DFT results

When ZrCo<sub>2</sub>P<sub>2</sub> (P-3m1) (+2% uniaxial strain along [11-20]) is calculated with DFT (PBEsol) (remark: without LO-TO splitting), the top zone-centre optical mode is 412 cm^-1.
When AgCuGa<sub>2</sub>Se<sub>4</sub> (I-4) (at 6 GPa) is calculated with PET-OMAD-S (machine-learned potential) (remark: without LO-TO splitting), the top zone-centre optical mode is 277 cm^-1.
When BiAlTe3 (P21/m) is calculated with PET-OMAD-S (machine-learned potential) (remark: without LO-TO splitting), the top zone-centre optical mode is 284 cm^-1.
We ran HSE06 hybrid DFT on SbTaO<sub>4</sub> (I4<sub>1</sub>/a) (remark: without LO-TO splitting) and found that its top zone-centre optical mode is 808 cm^-1.
When Mg4SeTe3 (I-42m) is calculated with DFT (PBEsol) (remark: without LO-TO splitting), the top zone-centre optical mode is 291 cm^-1.
When SrPd<sub>2</sub>SiP (I4mm) is calculated with DFT (PBEsol) (remark: without LO-TO splitting), the top zone-centre optical mode is 356 cm^-1.
We ran r²SCAN+D3(BJ) on H<sub>2</sub>As<sub>2</sub>ZrO<sub>6</sub> (P-3m1) (on the lattice of H2P2ZrO6) (remark: without LO-TO splitting) and found that its top zone-centre optical mode is 2328 cm^-1.
We ran DFT (PBEsol) on GaIn<sub>4</sub>P<sub>2</sub>As<sub>3</sub> (Imm2) (+2% biaxial strain in the (001) plane) (remark: without LO-TO splitting) and found that its top zone-centre optical mode is 309 cm^-1.
When stannite-type Cu<sub>2</sub>CdSiTe<sub>4</sub> (+1.5% biaxial strain in the (001) plane) is calculated with PET-OMAD-S (machine-learned potential) (remark: without LO-TO splitting), the top zone-centre optical mode is 340 cm^-1.
We ran DFT (PBEsol) on ScRhCu<sub>2</sub> (I4/mmm) (remark: without LO-TO splitting) and found that its top zone-centre optical mode is 261 cm^-1.
We ran DFT (PBEsol) on Na<sub>2</sub>PdH<sub>6</sub> (Fm-3m) (remark: without LO-TO splitting) and found that its top zone-centre optical mode is 1962 cm^-1.
When LuInOSe2 (P4/nmm) (on the lattice of LaInOSe2) is calculated with r2SCAN meta-GGA (remark: without LO-TO splitting), the top zone-centre optical mode is 434 cm^-1.